Formula	Space group	Functional	Enthalpy of mixing ΔH_mix with respect to pure C2/m silicon and C2/m carbon [meV per atom]
monoclinic SiC₃	Cm	DFT (r2SCAN)	458.2